First-principles data

optB88-vdW//rev-vdW-DF2 predicts that H₂* + Cl* → HCl* + H* on the aluminum-terminated (110) surface of Al₃Ti (remark: the same calculation in rev-vdW-DF2 missed its lab check; DFT didn't follow the whole path) has an activation barrier from the separately adsorbed reactants of 1.38 eV.
transition-state theory on RPBE//r2SCAN+rVV10 predicts that the etch step (*O)2SiF2 + Cl(g) → (*O)SiClF2 + *O• (Cl• breaking the Si-O back bond, from the Si side; once the site has reacted with 1 HF) on amorphous SiO2 with 4.1 F per nm² (at a site where one Si atom starts bonded to F at 1.56, F at 1.57, O at 1.60, O at 1.60 Å, 1.45 nm² cell) (remark: r2SCAN+rVV10 missed its lab check on barriers; one patch of a glass that a learned potential made; one site of one small amorphous model; semilocal DFT tends to lower or remove radicals' barriers; the surface is metastable, as it has a lower form; without the halogen atom's spin-orbit coupling) has a log10 of the rate of crossing the barrier in s⁻¹ (from the gas at 1 Torr, per free site, 25 °C) of -18.0, a log10 of the rate of crossing the barrier in s⁻¹ (from the gas at 1 Torr, per free site, 250 °C) of -8.7 and a log10 of the rate of crossing the barrier in s⁻¹ (from the gas at 1 Torr, per free site, 600 °C) of -3.7.
r2SCAN+rVV10 predicts that the etch step *Al + *F → AlF(g) (the Al is an adatom, and takes F from the terrace) on NiAl(110) with 1.1 F per nm² on its terrace (0.92 nm² cell) (remark: not checked against measurements) has a desorption energy of the gaseous product of 2.71 eV.
scalar-relativistic PBE0 gives an isolated neutral Mo–Xe atom pair (lowest electronic state found, classical scattering, repulsive part of the potential, vs. center-of-mass energy) (remark: not checked against measurements) a momentum-transfer cross section (at 100 eV) of 5.77 Å², a momentum-transfer cross section (at 300 eV) of 3.61 Å², a momentum-transfer cross section (at 1000 eV) of 1.95 Å² and a momentum-transfer cross section (at 3000 eV) of 1.05 Å².
PBEsol + Landauer transport predicts that the fcc Cu(001) / 7 C atoms per nm² / fcc Cu(001) junction (listed from the bottom up, close-packed rows parallel) (remark: the same calculation in r2SCAN missed its lab check on sharp joins of pure metals; an idealized interface) has a specific resistance of 0.491 fΩ m², a mean electron reflection probability of 35.3 % and a Landauer conductance per area of 0.7201 ×10¹⁵ S/m².
r2SCAN+rVV10 predicts that Hf(OMe)4 adsorbed on bare α-MoO3(010) (0.77 intact molecules per nm²) has a deformation energy of the surface of 0.06 eV, a deformation energy of the adsorbate of 0.50 eV, an interaction energy of the deformed adsorbate and surface of -1.14 eV and a nonlocal dispersion term of the adsorption energy of -0.52 eV.
r2SCAN predicts that a Ga atom (bonded to 4 O; 3.71 Å from the defect) at an O vacancy (charge +2; the missing O was bonded to 3 Ga; nearest metals Ga at 2.0 Å, Ga at 2.1 Å, Ga at 2.7 Å, Ga at 3.0 Å and Ga at 3.0 Å) in amorphous Ga2O3 (remark: such values missed their lab check; a learned potential made the glass) has a quadrupole coupling C_Q of ⁷¹Ga of 16.9 MHz and a field-gradient asymmetry η of 0.64.
r2SCAN gives an O atom (bonded to 4 In; 3.16 Å from the defect) at interstitial H (charge -1; as H on metal; nearest metals In at 1.8 Å, In at 1.9 Å, Ga at 2.8 Å, Ga at 3.2 Å and In at 3.5 Å) in amorphous indium gallium oxide with an atomic In:Ga ratio of 3:1 (remark: such values missed their lab check; a learned potential made the glass; usually not the lowest form at this charge) a quadrupole coupling C_Q of ¹⁷O of 3.10 MHz and a field-gradient asymmetry η of 0.77.
rev-vdW-DF2 gives a 6-layer stack of H-MoTe2 in AbA BcB CaC AbA BcB CaC stacking (site order: bottom to top, uppercase = anion) (remark: not checked against measurements) a lattice constant (fixed at the lone layer's) of 3.523 Å, an interlayer binding energy (per interface) of 22.86 meV/Å², an electrostatic potential step (vacuum above minus below) of -292.7 mV and an out-of-plane 2D polarization (positive upward) of -2.592 pC/m.
HSE06 on r2SCAN+rVV10 geometries predicts that HfO₂ + 3.12 at.% In + 3.12 at.% Ta (cation basis), orthorhombic Pbca, antipolar (zero pressure, one Hf₃₀InTaO₆₄ SQS) (remark: not checked against measurements) has an energy relative to the polar Pca21 phase of -13.1 meV per formula unit.
r2SCAN + SOC + Boltzmann transport with a constant relaxation time predicts that ScNiSn (#189) (r²SCAN geometry) (remark: the same calculation in r2SCAN missed its lab check on Hall coefficients for a constant mean free path; so anisotropic that a polycrystal's value can lie far from the mean) has an ordinary weak-field Hall coefficient at 295 K (negative if electron-like) (field along a) of 1.84 ×10⁻¹⁰ m³/C, an ordinary weak-field Hall coefficient at 295 K (negative if electron-like) (field along c) of 10.4 ×10⁻¹⁰ m³/C and an ordinary weak-field Hall coefficient at 295 K (negative if electron-like) (averaged over directions) of 4.68 ×10⁻¹⁰ m³/C.
B3LYP-D4/C-PCM gives the aqueous SiH₂(GeH₃)-GeH₃ + HF + H₃O⁺ reaction (Si–Ge cleavage, SiGe cluster model) (extra explicit H2O: 3, etchant: 1 mol/L, preassociated, pathway: direct, no adduct) (remark: this method missed its lab check; ωB97M-V's barriers for Ge and SiGe are far above those from measured etch rates) a Gibbs energy rise at 25 °C (between the two points that set ωB97M-V's barrier) of 144.5 kJ/mol.
r2SCAN gives wurtzite Al₀.₆₇Sc₀.₃₃N carrying Zn on the cation sublattice at 8.33% site occupancy and O on the anion sublattice at 8.33% site occupancy (zero external stress, random alloy modelled by one Al₂₈Sc₁₆Zn₄N₄₄O₄ SQS, no domain walls) (remark: not checked against measurements) a piezoelectric constant e33 of 2.88 C/m², a piezoelectric constant e31 of -0.75 C/m², a piezoelectric constant e15 of -0.21 C/m² and a piezoelectric constant e31,f of a clamped film of -2.70 C/m².
HSE06 predicts that a complex of a missing gallium atom and a silicon dopant on a gallium site in GaN (charge +1, spin 3/2, about C1 symmetry, nucleus: Ga with 4 N at 1.92 to 1.98 Å, 4.75 Å from the atom with the most spin) (remark: a state with opposed spins is lower; the ground state is unsure; the isotropic part lacks core polarization) has a principal ⁶⁹Ga hyperfine value (smallest in size) of -34.5 MHz, a principal ⁶⁹Ga hyperfine value (middle in size) of -35.2 MHz and a principal ⁶⁹Ga hyperfine value (largest in size) of -35.5 MHz.
transition-state theory on optB88-vdW//r2SCAN+rVV10 predicts that the reaction O-[C3H9Si]* + MoO2Br2 → O-MoO2Br* + [C3H9Si]Br at a full inhibitor layer of (dimethylamino)trimethylsilane (bound by SiMe3(NMe2) + H* → SiC3H9* + C2H7N; 2.7 per nm²), less one molecule per cell, on amorphous Al₂O₃ film surface with an areal OH density of 7.2/nm² (cell footprint 1.11 nm², gas pressure set to 10 Pa) (remark: not checked against measurements; one patch of a glass that a learned potential made; the slab has a lower form; with estimated vibrations) has a log10 of the net rate per site in s⁻¹, ignoring competing reactions (250 °C) of -2.5, a log10 of the net rate per site in s⁻¹, ignoring competing reactions (400 °C) of -1.3 and a log10 of the net rate per site in s⁻¹, ignoring competing reactions (550 °C) of -1.1.
binary-encounter-Bethe (BEB) theory on Hartree-Fock orbitals with an ωB97M-V threshold gives gaseous InCl2(dmp) (name: dichloro(3-dimethylaminopropyl)indium) (remark: not checked against measurements) an electron-impact ionization rate coefficient (Maxwellian electrons, kT = 2 eV) of 4.6e-16 m³/s, an electron-impact ionization rate coefficient (Maxwellian electrons, kT = 3 eV) of 4.1e-15 m³/s, an electron-impact ionization rate coefficient (Maxwellian electrons, kT = 5 eV) of 2.9e-14 m³/s and an electron-impact ionization rate coefficient (Maxwellian electrons, kT = 10 eV) of 1.6e-13 m³/s.
rev-vdW-DF2 predicts that SiI₃OH on tetragonal WSi₂(112) with Si termination (remark: this method missed its lab check) has an adsorption energy (negative if bound) of -0.82 eV and a formation energy (against H2O(g), SiH4(g), HI(g) and H2(g)) of -3.63 eV.
ωB97M-V//ωB97X-D3(BJ) predicts that the gas-phase dissociation LaH(vinyl)2⁻ → LaH(vinyl) + C2H3⁻ (remark: not checked against measurements) has a dissociation energy at 0 K of 3.21 eV.
RPBE//r2SCAN+rVV10 gives the reaction Br(g) → Br(surface) on Br-covered Pt(111) at a coverage of 3.7 Br atoms/nm², starting from the clean surface (0.80 nm^2 surface supercell) (remark: r2SCAN+rVV10 missed its lab check; r2SCAN+rVV10's magnetism here may be an artefact) a mean reaction energy (from zero up to this coverage) of -1.97 eV.
LDA on r2SCAN geometries gives the I1 stacking fault on (0001) in BeO (P63mc) (under 3% tensile strain along the plane's normal, counting the work against that constant stress) (remark: not checked against measurements) a fault energy of 26.4 mJ/m².
rev-vdW-DF2 on r2SCAN+rVV10 geometries predicts that Ga adatom on a free-standing GaSe monolayer containing a single top-layer Se vacancy (remark: the same calculation in r2SCAN+rVV10 missed its lab check; may not be converged) has a binding energy (at its deepest site, against the free atom, positive if bound) of 1.94 eV, an energy relative to the free atom (at the transition state for passing through) of 0.31 eV, an energy relative to an adatom on the pristine sheet (at its deepest site) of -1.00 eV and an energy relative to an adatom on the pristine sheet (at the transition state for passing through) of 1.25 eV.
RPBE gives vacancy-assisted diffusion of substitutional aluminum on nickel sites in Ni (path: the lowest for long-range travel) a migration barrier of 1.08 eV.
ωB97M-V/C-PCM//B3LYP-D4 with no outer waters and a literature proton hydration energy gives the aqueous equilibrium [Co(C2O4)(H2O)4] ⇌ [Co(C2O4)(OH)(H2O)3]⁻ + H⁺ (ligand, in any protonation state: oxalate) (remark: the same calculation in ωB97M-V/SMD missed its lab check) a pKa at 25 °C of 11.4.
LC-ωPBE-D3(BJ)/SMD//B3LYP-D4 predicts that the aqueous cleavage of the Si-N bond of Si(CH2SiH3)(OH)2-NHSiH3 (a cluster model of SiCN) by HF2⁻ (3 further explicit waters, etchant at 1 mol/L, associative path) (remark: this method missed its lab check) has a Gibbs energy of the reactant complex relative to the separated reactants (25 °C) of 19.2 kJ/mol, a Gibbs energy of the first transition state relative to the separated reactants (Si-F forms, 25 °C) of 67.8 kJ/mol, a Gibbs energy of the intermediate relative to the separated reactants (adduct, 25 °C) of 12.0 kJ/mol and a Gibbs energy of the product complex relative to the separated reactants (25 °C) of -19.3 kJ/mol.
optB88-vdW//r2SCAN+rVV10 predicts that the reaction Ru(C6H6)(chd) → C12H13Ru* + H* (by C-H scission; Ru(C6H6)(chd) = (benzene)(1,3-cyclohexadiene)ruthenium) at a full inhibitor layer of acetylacetone (enol) (bound by Hacac → C5H7O2* + ½ H2; 2.5 per nm²) on Ru(0001) (clean surface) (simulation cell cross-section 1.57 nm²) (remark: not checked against measurements; an unconfirmed saddle; the inhibitors move aside, over an unknown barrier) has a transition-state energy (relative to the separated reactants) of 0.15 eV, an activation barrier (from the adsorbed state) of 1.17 eV and a shift of the transition-state energy by the inhibitor (inhibited less uninhibited surface, each at its best site) of 2.61 eV.
ωB97M-V//ωB97X-D3(BJ) predicts that the gas-phase ligand exchange Ru(C2H5)Cp(CO)2 + Al(CH3)3 → Ru(CH3)Cp(CO)2 + Al(C2H5)(CH3)2 (remark: not checked against measurements; a lower saddle may exist) has a transition-state enthalpy at 298 K (relative to the separated reactants, singlet path, step 2 of 2) of 131.4 kJ/mol.
HISS + one-dimensional multiphonon theory with HSE06 coupling predicts that a hydrogen interstitial defect in hexagonal La₂O₃ (#164) (spin magnetic moments of 1 and 0 μB in charge states 0 and -1, respectively, metastable in charge state 0) (remark: one charge is never the lowest (negative U); the host also self-traps holes; other routes probably dominate; near or past the s-wave limit, so it only shows fast capture; such values missed their lab check badly, and real capture can be far faster) has a direct multiphonon capture cross-section at 300 K (hole capture at charge -1) of 2.1e-16 cm².
r2SCAN predicts that an O vacancy in amorphous In-Ga oxide (In:Ga = 1:5) (mean over samples, Fermi level at the conduction band minimum, against ½O2) (remark: a learned potential made the glass; not checked against measurements) has a formation energy at the most stable site (charge +2) of 2.60 eV and a formation energy at the most stable site (charge 0) of 2.91 eV.
PBE0-D3(BJ)//ωB97X-D3(BJ) predicts that gaseous SnH3(tBu) (name: (tert-butyl)trihydridotin) (remark: not checked against measurements) has a vertical ionization energy of 9.02 eV and an adiabatic ionization energy of 8.07 eV.
r2SCAN gives O-site vacancy in 2:1 In:Zn amorphous oxide (cation atomic ratio) (168-atom model no. 2) (remark: a learned potential made the glass; not checked against measurements; the RPA puts such levels lower in energy; the neutral vacancy may ionise in a larger cell) a transition level below conduction band (+2/0, between each charge's most stable site) of -0.76 eV.
BEEF-vdW on rescaled rev-vdW-DF2 geometries predicts that substitutional P at the Ni site 0.3 Å below the Ni/Si-terminated NiSi(111) surface (b < a < c setting, P relaxes off-site) (remark: the same calculation in rev-vdW-DF2 missed its lab check on pure metals) has a substitution energy (P taken from gaseous PH3 minus 3/2 H2, Ni returned to ferromagnetic solid Ni) of 0.19 eV and a segregation energy (from the like site 4.0 Å deep, negative if this site is favored) of -2.19 eV.
DD-PBE0 on HSE06 geometries gives a hydrogen interstitial defect in α-quartz GeO₂ (charge 0, spin 1/2, about C1 symmetry, nucleus: O with 2 Ge at 1.74 to 1.76 Å, 3.17 Å from the atom with the most spin) (remark: this charge is never the stable one) an isotropic ¹⁷O hyperfine coupling a of -19.4 MHz, an axial ¹⁷O hyperfine coupling b (A∥ = a + 2b) of -1.14 MHz, a quadrupole coupling eQVzz/h of ¹⁷O of -7.77 MHz and a net spin on the atom (in its Voronoi cell) of 0.023 electrons.